First-principles data

Hf2SiP3 (space group P-4m2) was studied in r2SCAN meta-GGA, where its resistivity times mean free path, ρλ (along c) equals 78.66 10⁻¹⁶ Ω m². Within GGA-PBEsol, tetragonal SrGa<sub>2</sub>B<sub>2</sub>N (space group I4/mmm, tetragonal) is found to have a resistivity times mean free path, ρλ (along c) of 11.95 10⁻¹⁶ Ω m². rhombohedral Pt<sub>4</sub>SiP (space group R-3m, rhombohedral) was studied in GGA-PBEsol, where its resistivity times mean free path, ρλ (along c) equals 8.018 10⁻¹⁶ Ω m². Within r2SCAN meta-GGA, Hf2Pd (space group I4/mcm) is found to have a resistivity times mean free path, ρλ (along c) of 22.11 10⁻¹⁶ Ω m². tetragonal BaAg<sub>2</sub>PtSi (space group I4mm, tetragonal) was studied in r2SCAN meta-GGA, where its resistivity times mean free path, ρλ (along c) equals 20.08 10⁻¹⁶ Ω m². trigonal Y<sub>3</sub>CuZn<sub>2</sub> (space group P-3m1, trigonal) (using the Y<sub>3</sub>AuZn<sub>2</sub> cell parameters) was studied in GGA-PBEsol, where its resistivity times mean free path, ρλ (along c) equals 22.77 10⁻¹⁶ Ω m². trigonal Ta<sub>2</sub>VC<sub>3</sub> (space group P-3m1, trigonal) was studied in r2SCAN meta-GGA, where its resistivity times mean free path, ρλ (along c) equals 9.882 10⁻¹⁶ Ω m². Within GGA-PBEsol, BaZn2Sn3 (space group P6/mmm) is found to have a resistivity times mean free path, ρλ (along c) of 9.964 10⁻¹⁶ Ω m², a Poisson's ratio (Hill average) of 0.381, a longitudinal speed of sound in a polycrystal of 3.084 km/s, a transverse speed of sound in a polycrystal of 1.351 km/s and an elastic Debye temperature of 153.5 K.